Simulation summary

crystal, symmetry, system, method, remark, result
reaction Ru(acac)3* + O* → Ru(CH3C(O)CHC(CH2)O)(acac)2* + OH* on Ru(0001) precovered with 5.0 O per nm², -, "1.59 nm² cell, acac: acetylacetonate", rev-vdW-DF2, this method missed its lab check on clean surfaces' barriers, ΔE‡ from the separately adsorbed reactants 1.05 eV
sapphire (Al2O3), -, "In interstitial, in the energetically most favorable arrangement on its migration route", r²SCAN, not checked against measurements, "lowest of the three principal elastic dipole components, charge +3, Fermi level pinned to the VBM (positive = lattice dilation) 20.7 eV; middle of the three eigenvalues of the elastic dipole P, charge state q = +3, Fermi level pinned at the VBM, P > 0 for expansion 26.1 eV; maximum eigenvalue of the elastic dipole tensor P_ij for q = +3 and E_F = E_VBM (positive = expansive) 62.8 eV"
InGaZnO4 in a low-density amorphous state at 4.75 g/cm³, -, "96 O atoms, melt-quench model no. 3, without defects", r²SCAN, not checked against measurements; a learned potential made the glass, SD over atoms of the O 1s chemical shift (initial state) 0.34 eV; most negative O 1s core-level binding-energy shift from the average (initial-state approximation) -0.76 eV; maximum initial-state O 1s CLS (site BE minus the atoms' mean BE) 0.85 eV
CH2OH/Mo(110) adsorption system, -, -, r2SCAN+rVV10//rev-vdW-DF2, the same calculation in rev-vdW-DF2 missed its lab check, "energy of formation from CH4(g), H2O(g) and H2(g) 0.46 eV"
cubic diamond (C), -, "H interstitial, C1 defect of charge +1, with weakly broken C2 symmetry", r²SCAN, -, average distance between the defect H and its 2 neighbouring C atoms in a supercell of 96 lattice sites sampled at a single k-point 1.135 Å; total spin moment m_spin 0 μ_B
gas-phase ligand exchange Pt(CH3)3Cp + AlH3 → PtH(CH3)2Cp + AlH2(CH3), -, -, PBE0-D3(BJ)//ωB97X-D3(BJ), not checked against measurements, enthalpy of the singlet transition state for step 1 of 2 relative to the separated reactants at 298 K 25.7 kJ/mol
monoclinic ZrO2, P21/c, "Mn on Zr's site, in its lowest form at each charge", r²SCAN, the supercell may bias an open shell's anisotropy; not checked against measurements, lowest principal value of the force dipole tensor at defect charge q = 0 (positive when it dilates the crystal) -16.9 eV; intermediate eigenvalue of the elastic dipole tensor in charge state 0 (positive for lattice expansion) -6.1 eV; maximum eigenvalue of the elastic dipole tensor P_ij for q = 0 (positive = expansive) -1.4 eV
5-atom Al cluster on bare Ti-terminated TiN(111), -, unreacted with the surface, RPBE, "the same calculation in r2SCAN+rVV10 missed its lab check; a larger cell may hold a lower, longer shape; the slab's magnetism may be an artefact", energy of the heaped or upright form less the flat-lying form 1.17 eV
gaseous BH(NH2), -, name: amidohydridoboron, ωB97M-V without VV10//ωB97X-D3(BJ), -, dipole moment μ 2.27 D
the gas-phase dissociative electron attachment e⁻ + ZnCl(NSi2H6) → Zn(NSi2H6) + Cl⁻, -, -, PBE0-D3(BJ)//ωB97X-D3(BJ), not checked against measurements, thermochemical onset at 0 K 0.94 eV
gas-phase dissociative electron attachment e⁻ + WCl5(SMe) → WCl4(SMe) + Cl⁻, -, -, PBE0-D3(BJ)//ωB97X-D3(BJ), not checked against measurements, thermochemical onset at 0 K -1.62 eV
wet-etch step in which aqueous OH⁻ breaks the Si-H bond in silicon native oxide (modeled as the cluster Si(OSiH3)3-H), -, "1 M etchant, 3 more waters treated explicitly, associative channel", ωB97M-V/C-PCM//B3LYP-D4, this method missed its lab check, "overall free-energy barrier ΔG‡ (25 °C, largest climb from the reactants or any earlier minimum) 55.2 kJ/mol; log10 of the per-bond transition state theory rate in s⁻¹ at 25 °C in 1 M etchant 3.1"
borophosphosilicate glass with three B and two P to 14 Si (modelled as Si28B6P4O75), -, "reaction P-O + H2O → P-OH + H-O of one molecule with one P-O bond, at one 1.56 Å bond picked as typical, with the attacked P bonded to 4 O, and the leaving O to 1 P and 1 Si at an angle of 151° to the bond, with the molecule beside it, before it reacts", r2SCAN+rVV10, the glass is a bond-switching model; other bonds change too, net Bader charge of the phosphorus atom under attack 3.79 e; leaving O Bader charge -1.60 e; QTAIM charge of the molecule's O atom -1.41 e; q_Bader(transferred H) 0.70 e
an isolated pair of neutral Se and Pt atoms, -, "lowest electronic state found, relative to the separate atoms", scalar-relativistic ωB97M-V, not checked against measurements, pair potential V(r) at r = 0.35 Å 9075.1 eV; pair potential V(r) at r = 0.4 Å 6233.0 eV; pair potential V(r) at r = 0.45 Å 4399.5 eV; pair potential V(r) at r = 0.5 Å 3138.4 eV; pair potential V(r) at r = 0.6 Å 1644.4 eV; pair potential V(r) at r = 0.7 Å 927.2 eV
amorphous Al2O3 on amorphous InGaZn4O7, -, Ga atom (bonded to 5 O at 1.79 to 2.21 Å; 1.0 Å into the amorphous InGaZn4O7 from the interface) in a stack, r2SCAN ΔSCF on HSE06 geometries, atoms' shifts narrowly missed their lab check; one small model of the interface, Ga 2p binding energy shift relative to the average inside the amorphous InGaZn4O7 -0.17 eV
W, Im-3m, "interstitial O, under 1 bar of O2, if no compound forms", PBEsol on rescaled r2SCAN geometries, the same calculation in r2SCAN missed its lab check on heats of solution, base-10 logarithm of the solid solubility of oxygen at 100 °C in atoms per matrix atom -13.7; base-10 logarithm of the solid solubility of oxygen at 400 °C in atoms per matrix atom -9.5; base-10 logarithm of the solid solubility of oxygen at 800 °C in atoms per matrix atom -7.5